crystal; system; functional; remark; C local-mode frequency, lower of two normal to the migration path, host frozen [cm^-1]; ν_⊥(C) (higher of two modes perpendicular to the path, fixed host) [cm^-1]
saddle point for C migration into the Ir(100) surface; 1.7 C atoms/nm², between its most stable site up to 2.15 Å deep and that 2.15 to 4.3 Å deep; rev-vdW-DF2; the real surface reconstructs, unlike this one; 811; 855